Simulation summary

* Hf2W2C3 [R-3m], +1.5% uniaxial strain along [0001]: DFT-PBE avg. transverse strain εT -0.303 %
* YScAlN3 [P3m1], +0.8% uniaxial strain along [1-100]: DFT-PBE avg. transverse strain εT -0.212 %